Simulation summary

r2SCAN+rVV10 gives Y-doped antipolar orthorhombic Pbca Hf0.5Zr0.5O2 with 6.25% Y on the cation sites and 1.56% charge-compensating O vacancies on the O sites (polar-phase (111) in-plane lattice, ε_∥ = -1%, this phase in its lowest-energy epitaxial orientation, single quasirandom Hf15Zr15Y2O63 supercell) a mean q_B(Y) of 2.23 e, a mean q_B(Hf) of 2.73 e, a mean q_B(Zr) of 2.68 e and a mean q_B(O) of -1.36 e.

scalar-relativistic Hartree-Fock gives a two-atom system of uncharged B and Ne in free space (lowest electronic state found, classical scattering, repulsive part of the potential, vs. center-of-mass energy) (remark: not checked against measurements) an elastic momentum-transfer cross section Q_m at 100 eV of 1.28 Å², an elastic momentum-transfer cross section Q_m at 300 eV of 0.673 Å², an elastic momentum-transfer cross section Q_m at 1000 eV of 0.246 Å² and an elastic momentum-transfer cross section Q_m at 3000 eV of 0.0793 Å².

RPBE//rev-vdW-DF2 predicts that the reaction Ru(Me-amd)2(CO)2(g) + 1/3 Si3H8(g) → RuSi(s) + 2 CH3NCCH2(g) + 2 HCN(g) + 2 CO(g) + 13/3 H2(g) (Me-amd: N,N'-dimethylacetamidinate) (remark: this method missed its lab check, putting depositions too far uphill) has a ΔE_elec of reaction of 6.06 eV, a Gibbs reaction energy at 200 °C, all gases at 1 bar each of -1.07 eV, a Gibbs reaction energy at 300 °C, all gases at 1 bar each of -2.31 eV and a Gibbs reaction energy at 400 °C, all gases at 1 bar each of -3.56 eV.

harmonic transition-state theory on r2SCAN+rVV10//rev-vdW-DF2 gives the reaction cyclo[C(CH2CH3)(SiI)CHCHCHCH]* → (EtCp)* + SiI* on Si-terminated IrSi(011) (axes b < a < c) (remark: the same calculation in rev-vdW-DF2 missed its lab check on barriers) a base-10 logarithm of the forward reaction rate constant in s⁻¹ at 200 °C of 3.4, a base-10 logarithm of the forward reaction rate constant in s⁻¹ at 300 °C of 5.1 and a base-10 logarithm of the forward reaction rate constant in s⁻¹ at 400 °C of 6.3.